Simulation summary

a shorted capacitor of wurtzite Al0.67Sc0.33N (0001) between Pt(001) electrodes, 8 cation planes thick, ordered alloy with zigzag chains of the rarer cation, fcc Pt strained to fit the film, abrupt single-domain model, at the interface that the polarization points toward / r²SCAN+rVV10 (remark: not checked against measurements; the electrode is strained by up to 5.8%) / areal number density of film Sc to electrode Pt contacts: 15.7 per nm² / length of the shortest contact between scandium in the film and platinum in the electrode: 2.78 Å / average contact length d_avg from scandium in the film to platinum in the electrode: 3.05 Å